Calculated properties

We ran LAK on r2SCAN geometries on B-doped ZnO (P63mc, 2.78% of Zn sites substituted, 1.2×10²¹ cm⁻³) (periodically repeated neutral dopants, lattice constants fixed at the undoped r2SCAN values, no SOC) (remark: not checked against measurements) and found that its Fermi level above the conduction band edge (undoped host with as many electrons in rigid bands) is 1.181 eV and its density of states at the Fermi level (undoped host with as many electrons in rigid bands) is 2e+21 per eV per cm³.
When 3-hexyne adsorbed on Si(100)-(2×1), with one OH and one H on each dimer, and every OH on the same side of the row (coverage 0.85 × 10¹⁴ cm⁻², molecular state) is calculated with rev-vdW-DF2//r2SCAN+rVV10 (remark: not checked against measurements; at best metastable, as a reacted form is lower in r2SCAN+rVV10), the adsorption energy (negative if bound) is -0.60 eV.
When WF6 on hydroxylated m-HfO2(-111) (2.3 terminal OH, 2.3 bridging OH, 2.3 H2O per nm²) (coverage 0.76 × 10¹⁴ cm⁻², molecular state) is calculated with r2SCAN+rVV10 (remark: not checked against measurements; a bond of the surface opens), the adsorption energy (negative if bound) is -2.77 eV.
We ran r2SCAN on O-vacancy defect near the interface between Si4O5N2 and Si(001) (in a-Si4O5N2 2.8 Å from interface 1, at a site bound to 2 Si, Fermi energy at the Si valence-band edge, against the isolated O2 molecule) (remark: one site in one model; not checked against measurements) and found that its formation energy (charge +2) is 7.65 eV and its formation energy (charge +1) is 6.97 eV.
We ran transition-state theory on rev-vdW-DF2//r2SCAN+rVV10 on the reaction Ru(PhEt)(Et-chd·H)* + H2 → Ru(Et-chd·H)(H2)* + PhEt (with further changes of bonds) on methylated amorphous SiO2 (a model of SiOCH), with 2.8 Si-CH3 and 1.4 OH per nm², carrying the product of O-H* + Ru(PhEt)(Et-chd) → O-Ru(PhEt)(Et-chd·H)* (lateral cell area 1.45 nm², under 10 Pa of gas) (remark: not checked against measurements; a lower path may exist; a structure isn't fully relaxed; an unconfirmed saddle; one patch of a glass that a learned potential made; other bonds change too; the saddle may be that of another motion; the slab may have a lower form; with estimated vibrations) and found that its log10 of the net rate per site in s⁻¹, ignoring competing reactions (150 °C) is -11.5, its log10 of the net rate per site in s⁻¹, ignoring competing reactions (250 °C) is -8.8, its log10 of the net rate per site in s⁻¹, ignoring competing reactions (350 °C) is -6.9 and its log10 of the net rate per site in s⁻¹, ignoring competing reactions (450 °C) is -5.5.
When a Hf atom (bonded to 4 F, and to N of the surface) of intact adsorbed HfF4 on bare TiN(100) (coverage 0.86 per nm²) is calculated with r2SCAN on r2SCAN+rVV10 geometries, the Bader charge of Hf (ground state) is 2.48 e, the Bader charge of Hf (with the core hole, counting its charge) is 2.31 e and the adsorbate's gain of Bader electrons with the core hole (which overstates the charge transfer) is 1.07.
We ran r2SCAN on an O atom (neighbours Ga at 1.84 Å (which has 3 O), Ga at 1.98 Å (5 O), Zn at 1.98 Å (4 O); 2.78 Å from the defect) at an O vacancy holding one H (charge 0; as H on metal; the missing O was bonded to 2 Ga and 1 Zn; nearest metals Ga at 1.6 Å, Ga at 2.0 Å, Zn at 2.2 Å, Ga at 3.3 Å and Ga at 3.5 Å) in amorphous oxide of Ga and Zn in the atomic ratio 1:1 (remark: a learned potential made the glass; it may ionize in a larger cell; this form is never the stable one in HSE06) and found that its net s spin on the atom (in its PAW sphere) is 0.008 electrons and its net p spin on the atom (in its PAW sphere) is 0.060 electrons.
We ran PBE0-D3(BJ)//ωB97X-D3(BJ) on the gas-phase dissociative ionization e⁻ + HfEt(NMe2)3 → Hf(NMe2)3 + C2H5⁺ + 2 e⁻ (remark: not checked against measurements) and found that its thermochemical threshold energy at 0 K is 11.25 eV.
When dissociative electron attachment to gas-phase RhCl2(OH) forming OH⁻ and RhCl2 is calculated with PBE0-D3(BJ)//ωB97X-D3(BJ) (remark: not checked against measurements; a ground state's spin is unsure), the thermochemical threshold energy at 0 K is 0.53 eV.
We ran ωB97X-D3(BJ) on gaseous CoO(OH)2⁻ (quintet, anion of: dihydroxooxocobalt) and found that its zero-point energy is 0.764 eV, its lowest harmonic wavenumber is 150 cm-1 and its highest harmonic wavenumber is 3903 cm-1.
We ran ωB97M-V//ωB97X-D3(BJ) on the electron-attachment-induced fragmentation of vapor-phase MnBr(CO)5 into Mn(CO)5⁻ and neutral Br (remark: not checked against measurements; far from the other functionals; the double hybrid and the other functionals disagree) and found that its thermochemical threshold energy at 0 K is 0.63 eV.
When a surface O atom (bonded to 2 Ga, and to Hf of the adsorbate; 0.1 Å above the adsorbate-free surface's top heavy atom) beside the adsorbed product of the step HfCl4 → HfCl3* + Cl* on clean β-Ga2O3(010) surface (areal coverage of 0.73 per square nanometer) is calculated with r2SCAN ΔSCF on r2SCAN+rVV10 geometries (remark: its lab check passed, but had no case like this; the surface is metastable, as it has a lower form; the product may have lower forms), the core-level O 1s binding energy (from the vacuum level of the adsorbate-free surface, calibrated to one measured line) is 537.24 eV, the core-level O 1s binding-energy shift (relative to the substrate's own line) is 0.90 eV, the initial-state part of the O 1s shift (relative to the substrate's own line) is 1.11 eV and the final-state (screening) part of the O 1s shift (relative to the substrate's own line) is -0.21 eV.
We ran r2SCAN+rVV10 on the reaction HfCl4 → HfCl3* + Cl* at a full inhibitor layer of 1,3-diisopropylimidazol-2-ylidene (bound by IiPr → C9H15N2* + ½ H2; 1.3 per nm²) on clean (110) facet of W (1.48 nm² supercell) and found that its Bader charge of the reacting W atom at the transition state is 0.02 e, its Bader charge of the reacting Hf atom at the transition state is 1.84 e and its Bader charge of the reacting Cl atom at the transition state is -0.68 e.
We ran harmonic transition-state theory on rev-vdW-DF2 on the reaction CH3N(CH3)CCH2* → CH3N(CH3)CCH* + H* on Al/Ni-terminated NiAl(110) (remark: this method missed its lab check on barriers) and found that its log10 of the forward rate constant in s⁻¹ (200 °C) is 7.2, its log10 of the forward rate constant in s⁻¹ (300 °C) is 8.5, its log10 of the forward rate constant in s⁻¹ (400 °C) is 9.4 and its log10 of the backward rate constant in s⁻¹ (300 °C, per site at unit coverages) is 6.9.
We ran harmonic free energies on optB88-vdW//rev-vdW-DF2 on an adlayer of NH3 on Ir(211) (1.09 nm² cell) (remark: rough, and ignores reactions) and found that its equilibrium coverage (200 °C, under 10 Pa of NH3) is 0.9 per nm², its equilibrium coverage (300 °C, under 10 Pa of NH3) is 0.9 per nm² and its equilibrium coverage (400 °C, under 10 Pa of NH3) is 0.0 per nm².
When the gas-phase dissociation Hf(OMe) → Hf + OCH3 is calculated with CCSD(T)//ωB97X-D3(BJ) (remark: not checked against measurements; an atom's spin-orbit lowering may be too small), the bond dissociation energy at 0 K is 5.33 eV.